Compound	System	Functional	Remark	O K-edge XAS onset shift vs. the same atom in the defect-free structure [eV]	O K-edge XAS spectral centroid relative to that of the same atom in the absence of the defect [eV]
amorphous InGaZnO4 (cooled at 3 K/ps)	O atom (neighbours Zn at 1.98 Å (which has 4 O), In at 2.03 Å (4 O), In at 2.13 Å (6 O); 2.42 Å from the defect) at an O vacancy (charge +2; the missing O was bonded to 1 In, 1 Ga and 2 Zn; nearest metals Zn at 2.1 Å, Zn at 2.3 Å, In at 2.5 Å, Zn at 3.0 Å and Ga at 3.1 Å)	r2SCAN with a full core hole	such values missed their lab check; a learned potential made the glass; includes a lasting rearrangement of the glass	-0.68	-0.41
In-Zn-O in the amorphous phase (In:Zn at. ratio 1:1)	O atom (neighbours Zn at 1.91 Å (which has 4 O), Zn at 1.93 Å (3 O), In at 2.19 Å (5 O), In at 2.41 Å (6 O); 3.43 Å from the defect) at an O vacancy (charge +2; the missing O was bonded to 2 In and 1 Zn; nearest metals In at 2.0 Å, In at 2.1 Å, Zn at 2.8 Å, Zn at 3.3 Å and Zn at 3.5 Å)	r2SCAN with a full core hole	such values missed their lab check; a learned potential made the glass	0.23	0.27
amorphous multicomponent oxide with In, Ga and Zn cations in a mole ratio of 1:1:2	O atom (of a hydroxyl; neighbours In at 2.17 Å (which has 5 O), Zn at 2.26 Å (6 O), In at 2.27 Å (5 O); H at 0.971 Å; 0.97 Å from the defect) at interstitial H (charge +1; as a hydroxyl; nearest metals In at 2.5 Å, In at 2.6 Å, Zn at 2.7 Å, In at 2.8 Å and Zn at 2.8 Å)	LAK with a full core hole on r2SCAN geometries	such values missed their lab check; a learned potential made the glass	1.89	0.93
amorphous multicomponent oxide with In, Ga and Zn cations in a mole ratio of 3:1:2	O atom (of a hydroxyl; neighbours Zn at 1.99 Å (which has 5 O), In at 2.21 Å (6 O), In at 2.45 Å (6 O); H at 0.967 Å; 0.97 Å from the defect) at interstitial H (charge +1; as a hydroxyl; nearest metals Zn at 2.5 Å, Ga at 2.5 Å, In at 2.6 Å, In at 2.8 Å and In at 2.9 Å)	r2SCAN with half a core hole	such values missed their lab check; a learned potential made the glass	2.49	1.24
In-Zn-O in the amorphous phase (In:Zn at. ratio 1:3)	O atom (neighbours In at 2.08 Å (which has 5 O), Zn at 2.12 Å (5 O), Zn at 2.15 Å (4 O), In at 2.21 Å (5 O); 2.87 Å from the defect) at an O vacancy (charge +2; the missing O was bonded to 2 In and 2 Zn; nearest metals In at 1.6 Å, Zn at 2.8 Å, In at 2.8 Å, Zn at 3.2 Å and Zn at 3.2 Å)	LAK with a full core hole on r2SCAN geometries	such values missed their lab check; a learned potential made the glass; includes a lasting rearrangement of the glass	-0.62	-0.08
amorphous In-Ga-Zn oxide (In:Ga:Zn = 1:3:6)	O atom (of a hydroxyl; neighbours Zn at 1.97 Å (which has 4 O), In at 2.15 Å (5 O); H at 0.970 Å; 0.97 Å from the defect) at interstitial H (charge +1; as a hydroxyl; nearest metals Zn at 2.5 Å, In at 2.5 Å, Zn at 2.8 Å, In at 2.8 Å and Zn at 2.8 Å)	LAK with a full core hole on r2SCAN geometries	such values missed their lab check; a learned potential made the glass	1.82	0.64
amorphous In-Ga oxide (In:Ga = 3:1)	O atom (of a hydroxyl; neighbours In at 2.21 Å (which has 6 O), In at 2.25 Å (6 O), In at 2.41 Å (7 O); H at 0.973 Å; 0.97 Å from the defect) at interstitial H (charge +1; as a hydroxyl; nearest metals In at 2.7 Å, In at 2.8 Å, In at 2.8 Å, Ga at 3.0 Å and In at 3.2 Å)	r2SCAN with a full core hole	such values missed their lab check; a learned potential made the glass; includes a lasting rearrangement of the glass	1.94	0.72
amorphous In2O3	O atom (of a hydroxyl; neighbours In at 2.10 Å (which has 4 O), In at 2.13 Å (5 O); H at 0.983 Å; 0.98 Å from the defect) at interstitial H (charge +1; as a hydroxyl; nearest metals In at 2.7 Å, In at 2.8 Å, In at 3.1 Å, In at 3.2 Å and In at 3.2 Å)	r2SCAN with half a core hole	such values missed their lab check; a learned potential made the glass; includes a lasting rearrangement of the glass	1.92	1.73
amorphous multicomponent oxide with In, Ga and Zn cations in a mole ratio of 2:1:1	O atom (of a hydroxyl; neighbours Zn at 1.98 Å (which has 5 O), In at 2.06 Å (5 O); H at 0.985 Å; 0.98 Å from the defect) at interstitial H (charge +1; as a hydroxyl; nearest metals Zn at 2.5 Å, In at 2.5 Å, In at 2.6 Å, Ga at 2.7 Å and In at 3.1 Å)	r2SCAN with a full core hole	such values missed their lab check; a learned potential made the glass	1.74	1.01
amorphous multicomponent oxide with In, Ga and Zn cations in a mole ratio of 1:2:1	O atom (neighbours Ga at 1.85 Å (which has 4 O), Ga at 1.87 Å (4 O), Zn at 1.99 Å (3 O); 2.55 Å from the defect) at an O vacancy (charge 0; the missing O was bonded to 1 In, 2 Ga and 1 Zn; nearest metals In at 1.4 Å, Ga at 1.8 Å, Zn at 2.5 Å, Ga at 2.5 Å and Ga at 3.5 Å)	r2SCAN with half a core hole	such values missed their lab check; a learned potential made the glass	-0.20	0.00
amorphous In-Ga-Zn oxide (In:Ga:Zn = 3:1:1)	O atom (neighbours Ga at 1.83 Å (which has 4 O), Zn at 1.86 Å (4 O), In at 2.04 Å (5 O); 3.11 Å from the defect) at an O vacancy (charge 0; the missing O was bonded to 1 In and 3 Zn; nearest metals In at 1.2 Å, Zn at 2.0 Å, Zn at 2.4 Å, Zn at 2.8 Å and Zn at 3.3 Å)	r2SCAN with half a core hole	such values missed their lab check; a learned potential made the glass	-0.30	0.24
amorphous multicomponent oxide with In, Ga and Zn cations in a mole ratio of 4:1:1	O atom (neighbours Ga at 1.90 Å (which has 5 O), In at 2.12 Å (5 O), In at 2.17 Å (5 O), In at 2.35 Å (5 O); 3.16 Å from the defect) at an O vacancy (charge +2; the missing O was bonded to 2 In and 2 Zn; nearest metals In at 2.0 Å, Zn at 2.4 Å, In at 2.7 Å, Zn at 2.8 Å and In at 3.4 Å)	LAK with a full core hole on r2SCAN geometries	such values missed their lab check; a learned potential made the glass; includes a lasting rearrangement of the glass	-0.08	0.07